{"formula": "Ga₇BN₈", "sg": "Cm", "case": "N antisite on the B site (N_{B})", "xc": "DFT-HSE06", "E(2-/-) - E_VBM [eV]": 3.11, "E_CBM - E(2-/-) [eV]": 0.31}
{"formula": "K₂LiInAs₂", "sg": "Cmce", "case": "As vacancy (V_{As}), Wyckoff site 8f, x = 0, y = 0.1, z = 0.23", "xc": "DFT-HSE06", "remark": "further charges may be stable", "E(0/+) - E_VBM [eV]": 1.17, "E_CBM - E(0/+) [eV]": 0.25, "E(-/0) - E_VBM [eV]": 1.30, "E_CBM - E(-/0) [eV]": 0.12}